First-principles data

r2SCAN+D3(BJ) run on orthorhombic Ba8Bi2AsP in Amm2 (remark: doubtful: it includes the strain energy of another functional's geometry) finished: energy of mixing from Ba4BiAs and Ba4BiP in the Cmcm structure = 0.045 meV/atom
DFT-PBEsol run on orthorhombic Nb2VN3 in Pmn21, neutral niobium vacancy (site 1 of 2), 24-atom supercell (remark: doubtful: the moment doesn't fit the electron count, so bands are partly filled on this k-mesh) finished: net spin moment of the cell = 1.207 μB, largest spin moment on one atom = 0.489 μB
r2SCAN+D3(BJ) run on hexagonal ordered GaSe0.5S0.5 in P-6m2, phosphorus incorporated on the sulfur sublattice, x_P = 25% finished: lattice constant a = 3.701 Å, lattice constant c = 15.52 Å, mean distance from the doped site to its 3 nearest neighbours = 2.264 Å, change in volume per atom = 0.184 %
DFT-PBEsol run on monoclinic AgAl6 in C2/m, magnesium incorporated on the silver sublattice, sublattice concentration 1/4 (remark: doubtful) finished: substitution energy = 0.03 eV